{"formula": "elementary step CH₃C(CH₃)OH* + * → CH₃C(CH₃)O* + H* on Ir(111)", "xc": "harmonic transition-state theory on rev-vdW-DF2", "remark": "this method missed its lab check on barriers", "decadic logarithm of the forward rate coefficient in s⁻¹ at 200 °C": 7.4, "decadic logarithm of the forward rate coefficient in s⁻¹ at 300 °C": 8.3, "decadic logarithm of the forward rate coefficient in s⁻¹ at 400 °C": 9.0, "lg(k_rev/s⁻¹) at 300 °C, site-normalised, unit coverages": 6.7}
{"formula": "reaction Ni(tmeda)Cl2* → Ni(CH3N(CH3)CH2CHN(CH3)CH3)Cl2* + H* on Al/Ni-terminated NiAl(110) precovered with 6.1 Cl per nm²", "case": "1.64 nm² cell, tmeda: tetramethylethylenediamine", "xc": "harmonic transition-state theory on r2SCAN+rVV10//rev-vdW-DF2", "remark": "the same calculation in rev-vdW-DF2 missed its lab check on clean surfaces' barriers; the layer rearranges into a higher form than its reference, and a lower one may exist; the search may have missed a lower arrangement of the layer; may be too fast, as any rise to the separated fragments isn't counted; may be bound too weakly, as this method favours another spin", "decadic logarithm of the forward rate coefficient in s⁻¹ at 200 °C": -9.3, "decadic logarithm of the forward rate coefficient in s⁻¹ at 300 °C": -5.3, "decadic logarithm of the forward rate coefficient in s⁻¹ at 400 °C": -2.6, "log10 of the unblocked reaction probability per gas-surface encounter at 300 °C (no blocking by the layer)": -10.6}
{"formula": "conversion of adsorbed CH₃CH and adsorbed oxygen into adsorbed CH₂CH and adsorbed OH on Ru(101̄1)", "xc": "harmonic transition-state theory on rev-vdW-DF2", "remark": "this method missed its lab check on barriers", "base-10 logarithm of the per-site forward rate constant in s⁻¹ at 200 °C and unit coverages": 0.4, "base-10 logarithm of the per-site forward rate constant in s⁻¹ at 300 °C and unit coverages": 2.5, "base-10 logarithm of the per-site forward rate constant in s⁻¹ at 400 °C and unit coverages": 4.0, "lg(k_rev/s⁻¹) at 300 °C, site-normalised, unit coverages": 5.6}
{"formula": "elementary step SiClCH₃* + * → CH₃* + SiCl* on Ni(111)", "xc": "harmonic transition-state theory on rev-vdW-DF2", "remark": "this method missed its lab check on barriers", "decadic logarithm of the forward rate coefficient in s⁻¹ at 200 °C": 3.9, "decadic logarithm of the forward rate coefficient in s⁻¹ at 300 °C": 5.4, "decadic logarithm of the forward rate coefficient in s⁻¹ at 400 °C": 6.4, "lg(k_rev/s⁻¹) at 300 °C, site-normalised, unit coverages": 6.4}
{"formula": "the reaction Al(CH3)2Cl2* + Ti(CH3)Cl2* → Ti(CH3)2Cl2* + Al(CH3)Cl2* on Al-terminated γ-TiAl(110)", "xc": "harmonic transition-state theory on rev-vdW-DF2", "remark": "this method missed its lab check on barriers; only an estimate, as no saddle converged", "base-10 logarithm of the per-site forward rate constant in s⁻¹ at 200 °C and unit coverages": 3.2, "base-10 logarithm of the per-site forward rate constant in s⁻¹ at 300 °C and unit coverages": 4.7, "base-10 logarithm of the per-site forward rate constant in s⁻¹ at 400 °C and unit coverages": 5.7, "lg(k_rev/s⁻¹) at 300 °C, site-normalised, unit coverages": 0.9}
{"formula": "CH₂CC(a) → CHCC(a) + H(a) on the Si-terminated (111) face of NiSi₂", "xc": "harmonic transition-state theory on rev-vdW-DF2", "remark": "this method missed its lab check on barriers", "decadic logarithm of the forward rate coefficient in s⁻¹ at 200 °C": -2.3, "decadic logarithm of the forward rate coefficient in s⁻¹ at 300 °C": 0.4, "decadic logarithm of the forward rate coefficient in s⁻¹ at 400 °C": 2.3, "lg(k_rev/s⁻¹) at 300 °C, site-normalised, unit coverages": 3.9}
{"formula": "CH₃NC(CH₃)NCH₂* ⟶ CH₃NC(CH₃)NCH* + H* dissociation on the mixed Ru/Si-terminated (110) facet of RuSi (CsCl type)", "xc": "harmonic transition-state theory on optB88-vdW//rev-vdW-DF2", "remark": "the same calculation in rev-vdW-DF2 missed its lab check on barriers", "decadic logarithm of the forward rate coefficient in s⁻¹ at 200 °C": 4.3, "decadic logarithm of the forward rate coefficient in s⁻¹ at 300 °C": 5.9, "decadic logarithm of the forward rate coefficient in s⁻¹ at 400 °C": 7.0, "lg(k_rev/s⁻¹) at 300 °C, site-normalised, unit coverages": 9.6, "log10 γ at 300 °C, γ = reaction probability per gas-surface collision": 0.0}
{"formula": "the reaction MoO(OH)Cl2* → MoO2Cl2* + H* on Mo(321)", "xc": "harmonic transition-state theory on rev-vdW-DF2", "remark": "this method missed its lab check on barriers", "decadic logarithm of the forward rate coefficient in s⁻¹ at 200 °C": 6.3, "decadic logarithm of the forward rate coefficient in s⁻¹ at 300 °C": 7.4, "decadic logarithm of the forward rate coefficient in s⁻¹ at 400 °C": 8.2, "lg(k_rev/s⁻¹) at 300 °C, site-normalised, unit coverages": -0.5}
{"formula": "elementary step Mo(NH)F₂* + H* → Mo(NH)F* + HF* on β-Mo₂N(001) with mixed Mo/N termination", "xc": "harmonic transition-state theory on r2SCAN+rVV10//rev-vdW-DF2", "remark": "the same calculation in rev-vdW-DF2 missed its lab check on barriers", "base-10 logarithm of the per-site forward rate constant in s⁻¹ at 200 °C and unit coverages": -3.7, "base-10 logarithm of the per-site forward rate constant in s⁻¹ at 300 °C and unit coverages": -0.7, "base-10 logarithm of the per-site forward rate constant in s⁻¹ at 400 °C and unit coverages": 1.4, "lg(k_rev/s⁻¹) at 300 °C, site-normalised, unit coverages": 11.9}
{"formula": "reaction Al(C2H5)(acac)* → Al(acac)* + C2H5* on Al/Co-terminated CoAl(110)", "case": "acac: acetylacetonate", "xc": "harmonic transition-state theory on rev-vdW-DF2", "remark": "this method missed its lab check on barriers; the program warned about an electronic state", "decadic logarithm of the forward rate coefficient in s⁻¹ at 200 °C": 6.3, "decadic logarithm of the forward rate coefficient in s⁻¹ at 300 °C": 7.8, "decadic logarithm of the forward rate coefficient in s⁻¹ at 400 °C": 8.9}
{"formula": "the reaction Al(CH3)3F* → Al(CH3)3* + F* on Al-terminated RuAl(100) precovered with 16.7 F per nm²", "case": "1.07 nm² cell", "xc": "harmonic transition-state theory on RPBE//rev-vdW-DF2", "remark": "the surface itself rearranges; an adsorbed state may be short-lived; the barrier may be far too high, as the path may not begin at the reactant's lowest pose; the saddle has no imaginary mode on a rigid slab; the layer rearranges into a higher form than its reference, and a lower one may exist; the search may have missed a lower arrangement of the layer", "decadic logarithm of the forward rate coefficient in s⁻¹ at 200 °C": 2.3, "decadic logarithm of the forward rate coefficient in s⁻¹ at 300 °C": 4.0, "decadic logarithm of the forward rate coefficient in s⁻¹ at 400 °C": 5.2, "lg(k_rev/s⁻¹) at 300 °C, site-normalised, unit coverages": 5.1}
{"formula": "elementary step CH₃N(CH)CH₃* → CH₃N(C)CH₃* + H* at the Al/Rh-terminated (110) surface of RhAl", "xc": "harmonic transition-state theory on optB88-vdW//rev-vdW-DF2", "remark": "the same calculation in rev-vdW-DF2 missed its lab check on barriers", "decadic logarithm of the forward rate coefficient in s⁻¹ at 200 °C": 8.1, "decadic logarithm of the forward rate coefficient in s⁻¹ at 300 °C": 8.9, "decadic logarithm of the forward rate coefficient in s⁻¹ at 400 °C": 9.5, "lg(k_rev/s⁻¹) at 300 °C, site-normalised, unit coverages": 4.7}
{"formula": "SiH₂Cl(a) → SiH₂(a) + Cl(a) on the Si-terminated (101̄2) face of TaSi₂", "xc": "harmonic transition-state theory on RPBE//rev-vdW-DF2", "decadic logarithm of the forward rate coefficient in s⁻¹ at 200 °C": 9.1, "decadic logarithm of the forward rate coefficient in s⁻¹ at 300 °C": 9.7, "decadic logarithm of the forward rate coefficient in s⁻¹ at 400 °C": 10.2, "lg(k_rev/s⁻¹) at 300 °C, site-normalised, unit coverages": 6.9}
{"formula": "reaction between adsorbed SiH₄ and one chlorine adatom yielding surface-bound SiH₃ and HCl on the Si-terminated (011) face of IrSi (axes chosen so that b < a < c)", "xc": "harmonic transition-state theory on RPBE//rev-vdW-DF2", "base-10 logarithm of the per-site forward rate constant in s⁻¹ at 200 °C and unit coverages": -2.1, "base-10 logarithm of the per-site forward rate constant in s⁻¹ at 300 °C and unit coverages": 0.3, "base-10 logarithm of the per-site forward rate constant in s⁻¹ at 400 °C and unit coverages": 2.0, "lg(k_rev/s⁻¹) at 300 °C, site-normalised, unit coverages": 1.6}
{"formula": "CH₂NCH₂* dissociation into CH₂N* and CH₂* on the Hf/N-terminated HfN(100) surface", "xc": "harmonic transition-state theory on optB88-vdW//rev-vdW-DF2", "remark": "the same calculation in rev-vdW-DF2 missed its lab check on barriers; the program warned about an electronic state", "decadic logarithm of the forward rate coefficient in s⁻¹ at 200 °C": 3.6, "decadic logarithm of the forward rate coefficient in s⁻¹ at 300 °C": 5.3, "decadic logarithm of the forward rate coefficient in s⁻¹ at 400 °C": 6.4, "lg(k_rev/s⁻¹) at 300 °C, site-normalised, unit coverages": 5.0}
{"formula": "surface reaction SiH₃OCH(CH₃)₂_ads → CH₃CH(CH₃)O_ads + SiH₃_ads on C54 TiSi₂(111), Si termination", "xc": "harmonic transition-state theory on optB88-vdW//rev-vdW-DF2", "remark": "the same calculation in rev-vdW-DF2 missed its lab check on barriers; a lower path, on which other bonds change too, may exist; the barrier may be too low, as DFT didn't follow the whole path; DFT didn't follow the whole path", "decadic logarithm of the forward rate coefficient in s⁻¹ at 200 °C": 3.5, "decadic logarithm of the forward rate coefficient in s⁻¹ at 300 °C": 4.8, "decadic logarithm of the forward rate coefficient in s⁻¹ at 400 °C": 5.8, "lg(k_rev/s⁻¹) at 300 °C, site-normalised, unit coverages": 3.7, "log10 γ at 300 °C, γ = reaction probability per gas-surface collision": -6.7}